Computed values

substitutional B on Si site 1 of plane 2, with 4 Si nearest neighbors, in sample 14 of an amorphous Ti0.50Si0.50 contact to Si by a tunnelling model on HSE06+SOC → log10 of the contact resistivity in Ω cm² -8.65
boron dopant replacing germanium at site 3 of atomic plane 3 (coordinated by 2 Ge and 2 Si) at the interface between Si0.5Ge0.5 and amorphous Ti0.50(Si,Ge)0.50, sample 3 by a tunnelling model on HSE06+SOC → log10 of the contact resistivity in Ω cm² -9.21
P_Si defect with 4 Ti and 3 Si in its coordination shell at site 6 in plane 1 of the Si/a-Ti0.50Si0.50 junction (wide sample 4) by a tunnelling model on r2SCAN (VASP, relaxed) → log10 of the contact resistivity in Ω cm² -9.33
substitutional In on Si site 1 of plane 4, with 4 Si nearest neighbors, in sample 11 of an amorphous Ti0.50Si0.50 contact to Si by a tunnelling model on HSE06+SOC → log10 of the contact resistivity in Ω cm² -9.09
sample 11 of the Si0.5Ge0.5/amorphous Ti0.50(Si,Ge)0.50 junction with Ga in place of Si at film site 1 (neighboring atoms: 2 Ge and 2 Si) by a tunnelling model on HSE06+SOC → log10 of the contact resistivity in Ω cm² -9.15
arsenic dopant replacing germanium at site 2 of atomic plane 1 (coordinated by 2 Ge and 2 Si) at the interface between Si0.5Ge0.5 and amorphous Ti0.50(Si,Ge)0.50, sample 7 by a tunnelling model on HSE06+SOC → log10 of the contact resistivity in Ω cm² -9.29
substitutional S on Si site 1 of plane 2, with 4 Si nearest neighbors, in sample 19 of an amorphous Ti0.50Si0.50 contact to Si by a tunnelling model on HSE06+SOC → log10 of the contact resistivity in Ω cm² -9.31
P for Si in plane 3 (site 1, with 1 Ge and 3 Si as neighbours) at a contact of amorphous Ti0.50(Si,Ge)0.50 on Si0.5Ge0.5, wide sample 10 by a tunnelling model on HSE06+SOC → log10 of the contact resistivity in Ω cm² -9.03